1. Li3N2H3 in Pm: r2SCAN+rVV10 magnetization M 0.0 μB per atom
2. Rh2NaAs2 in I4/mmm: r2SCAN magnetization M 0.0 μB per atom
3. Hf3N2S in R-3m: r2SCAN magnetization M 0.0 μB per atom
4. BiCl3 in Cmcm: optB86b-vdW magnetization M 0.0 μB per atom
5. RhLaN in P4/mmm: r2SCAN magnetization M 0.0 μB per atom
6. AgInTe2 (silver indium ditelluride) in Pmc21: HSE06 magnetization M 0.0 μB per atom
7. La2C2Te in P3121: PBEsol magnetization M 0.0 μB per atom
8. Rh2LaSi2 in I4/mmm: r2SCAN+rVV10 magnetization M 0.0 μB per atom
9. ScSeBr in Pmmn: HSE06+D3 magnetization M 0.0 μB per atom
10. ThCuCl in P-3m1: optB86b-vdW magnetization M 0.0 μB per atom
11. Cu4SrAs2 in R-3m: r2SCAN magnetization M 0.0 μB per atom
12. BiLuTe in P4/nmm: r2SCAN+rVV10 magnetization M 0.0 μB per atom
13. ScSr3SbSe3 in P4/mmm: r2SCAN+rVV10 magnetization M 0.0 μB per atom
14. Ba3(AsO4)2 in R-3m: r2SCAN magnetization M 0.0 μB per atom
15. Sc2Dy3S6 in C2/m: r2SCAN (remark: 4f moments left out) magnetization M 0.0 μB per atom
16. NaAuI2 in R-3m: HSE06 magnetization M 0.0 μB per atom
17. LiGeBS4 in I-4: r2SCAN+rVV10 magnetization M 0.0 μB per atom
18. BaH5SB in Cm: r2SCAN+rVV10 magnetization M 0.0 μB per atom
19. Ti4ScCN4 in R-3m: r2SCAN magnetization M 0.0 μB per atom
20. MoZrSi in Pnma: r2SCAN magnetization M 0.0 μB per atom
21. Cu3TeI in Pmm2: r2SCAN+rVV10 magnetization M 0.0 μB per atom
22. RuReP in Pnma: r2SCAN magnetization M 0.0 μB per atom
23. SrSiP2 in I-42d: PBE magnetization M 0.0 μB per atom
24. α-chromium(III) oxyhydroxide in R3m: HSE06+D3 magnetization M 0.0 μB per atom